Calculations on the F$_{\mathrm{O}}$-V$_{\mathrm{O}}$ complex in C-type Y$_{2}$O$_{3}$ (charge 0, spin 1/2, about C1 symmetry, nucleus: Y with 6 O at 2.26 to 2.34 Å, 3.75 Å from the atom with the most spin) with PBEsol on HSE06 geometries (remark: hardly checked against measurements for such a metal; the orbital term is left out, and may be large; the isotropic part lacks core polarization) yield a ⁸⁹Y Fermi contact coupling a$_{iso}$ of -13.2 MHz and an A$_{dip}$(⁸⁹Y) (A∥ = A$_{iso}$ + 2A_dip) of -0.90 MHz.